First-principles data

HfVSeTe₃ (Pm), at the lattice parameters of HfNbSeTe₃ by r2SCAN => N(E) within ~0.2 eV of EF 0.362 states/eV per atom, spin polarisation near the Fermi level 49.21 %, maximum spin magnetic moment on a single atom 1.780 Bohr magnetons
CrRh₅ (P4/mmm) by AM05 => N(E) within ~0.2 eV of EF 1.166 states/eV per atom
PdNi₅B₂ (Immm) by HSE06 => N(E) within ~0.2 eV of EF 0.314 states/eV per atom
dicobalt carbide (Pnnm) by WC (remark: doubtful: the average over energy may be far from the value at the Fermi level itself, and can even change the other way) => N(E) within ~0.2 eV of EF 0.941 states/eV per atom
Ti4CuNi (P4/mmm) by r2SCAN => N(E) within ~0.2 eV of EF 0.630 states/eV per atom
AgAuCu₃In (P3m1) by r2SCAN-L => N(E) within ~0.2 eV of EF 0.284 states/eV per atom
TaTiPt₂ (P4/mmm) by HSE06 => N(E) within ~0.2 eV of EF 0.760 states/eV per atom, ⟨vF⟩ 6.057 10⁵ m/s
GeSeTe (Immm), at 4.5 gigapascals by r2SCAN+D3(BJ) => N(E) within ~0.2 eV of EF 0.216 states/eV per atom
TiMoSe₄ (P2/m) by MVS => N(E) within ~0.2 eV of EF 0.584 states/eV per atom
NiPd₂Fe (P4/mmm), +1% (001) biaxial strain by HSE06 => N(E) within ~0.2 eV of EF 0.490 states/eV per atom, spin polarisation near the Fermi level -57.19 %, maximum spin magnetic moment on a single atom 3.697 Bohr magnetons
TiV3Sn2Ge2 (P3m1) by PBEsol => N(E) within ~0.2 eV of EF 0.645 states/eV per atom, spin polarisation near the Fermi level -0.49 %, maximum spin magnetic moment on a single atom 0.214 Bohr magnetons
Mn₄PdAl₅ (P4/mmm) by LDA => N(E) within ~0.2 eV of EF 0.561 states/eV per atom, spin polarisation near the Fermi level -41.43 %, maximum spin magnetic moment on a single atom 2.044 Bohr magnetons
IrSi2 (Fm-3m), on the lattice of CoSi2 by PBEsol+SOC => N(E) within ~0.2 eV of EF 0.246 states/eV per atom, ⟨vF⟩ 10.26 10⁵ m/s
Mn₂PtNi₆ (C2/m) by AM05 => N(E) within ~0.2 eV of EF 1.450 states/eV per atom, spin polarisation near the Fermi level -21.04 %, maximum spin magnetic moment on a single atom 3.288 Bohr magnetons
BaAuAg (C2/m), -2.25% [100] uniaxial strain, lateral dimensions fixed by vdW-DF-C09 => N(E) within ~0.2 eV of EF 0.400 states/eV per atom
ordered Cd₀.₇₅Hg₀.₂₅S₀.₇₅Se₀.₂₅ (P4/mmm) by HSE06 => N(E) within ~0.2 eV of EF 0.064 states/eV per atom